1. zinc-blende InP [#216], indium-on-phosphorus antisite (In_P), charge +1, spin 3/2, about Td symmetry, nucleus: In with 4 P at 2.55 to 2.57 Å, 6.49 Å from the atom with the most spin, mean of 12 alike: hybrid DFT (HSE06) (remark: the isotropic part lacks core polarization) indium-115 isotropic HFC constant 17.4 MHz, axial component of the ¹¹⁵In hyperfine tensor, (A∥ − a_iso)/2 2.40 MHz
2. monoclinic InGaZnO₄ (indium gallium zinc oxide) [#10], defect pair of tungsten substituting for indium and an indium vacancy defect (W_In–Vac_In), Ga and Zn ordered in rows, charge +1, spin 1/2, on the In site with 6 O at a mean 2.19 Å and the In site with 6 O at a mean 2.19 Å, about C1 symmetry, nucleus: In with 6 O at 2.07 to 2.47 Å, 4.05 Å from the atom with the most spin: PBEsol on HSE06 geometries (remark: the isotropic part lacks core polarization) indium-115 isotropic HFC constant -13.3 MHz, axial component of the ¹¹⁵In hyperfine tensor, (A∥ − a_iso)/2 0.04 MHz
3. monoclinic ZrO2 [P21/c], In on Zr's site, charge +1, spin 1, about C1 symmetry, nucleus: In with 6 O at 2.08 to 2.34 Å, part of the defect, 2.21 Å from the atom with the most spin: DD-PBE0 on HSE06 geometries (remark: a lower, rearranged state exists; the isotropic part lacks core polarization) indium-115 isotropic HFC constant -99.9 MHz, axial component of the ¹¹⁵In hyperfine tensor, (A∥ − a_iso)/2 1.50 MHz
4. bixbyite In₂O₃ [#206], iridium substituting for indium (Ir_In), charge +3, spin 3/2, on the In site with 6 O at a mean 2.18 Å, about S6 symmetry, nucleus: In with 6 O at 2.11 to 2.27 Å, 3.88 Å from the atom with the most spin, mean of 6 alike: r2SCAN on HSE06 geometries (remark: the isotropic part lacks core polarization) indium-115 isotropic HFC constant -6.28 MHz, axial component of the ¹¹⁵In hyperfine tensor, (A∥ − a_iso)/2 0.58 MHz
5. m-HfO₂, defect pair of indium substituting for hafnium and sulfur substituting for oxygen (In_Hf–S_O), charge 0, spin 1/2, on the O site with 3 Hf at a mean 2.08 Å, about C1 symmetry, nucleus: In with 5 O at 2.07 to 2.38 Å and 1 S at 2.36 Å, part of the defect, 2.36 Å from the atom with the most spin: PBEsol on HSE06 geometries (remark: this charge is never the stable one; the isotropic part lacks core polarization) indium-115 isotropic HFC constant 92.6 MHz, axial component of the ¹¹⁵In hyperfine tensor, (A∥ − a_iso)/2 9.32 MHz
6. diamond-cubic Ge [Fd-3m], In on Ge's site next to N on Ge's site, at the measured lattice, charge -1, spin 1/2, about C3v symmetry, nucleus: In with 1 N at 2.32 Å and 3 Ge at 2.60 Å, part of the defect, 3.46 Å from the atom with the most spin: DD-PBE0 on HSE06 geometries (remark: the cell is far too small for this state; sensitive to the k-mesh; rough, as it's sensitive to the k-mesh; the isotropic part lacks core polarization) indium-115 isotropic HFC constant -15.7 MHz, axial component of the ¹¹⁵In hyperfine tensor, (A∥ − a_iso)/2 6.69 MHz
7. wurtzite GaN [P63mc], In on Ga's site next to Li on Ga's site, charge 0, spin 1, about C1 symmetry, nucleus: In with 4 N at 2.09 to 2.12 Å, part of the defect, 3.81 Å from the atom with the most spin: DD-PBE0 on HSE06 geometries (remark: the isotropic part lacks core polarization) indium-115 isotropic HFC constant -18.0 MHz, axial component of the ¹¹⁵In hyperfine tensor, (A∥ − a_iso)/2 2.37 MHz
8. rutile SnO2 [P42/mnm], In on Sn's site, charge +1, spin 1, about C2v symmetry, nucleus: In with 6 O at 2.06 to 2.31 Å, part of the defect, 2.3 Å from the atom with the most spin: PBEsol on HSE06 geometries (remark: not a gapped ground state in this method; the isotropic part lacks core polarization) indium-115 isotropic HFC constant -49.0 MHz, axial component of the ¹¹⁵In hyperfine tensor, (A∥ − a_iso)/2 -0.72 MHz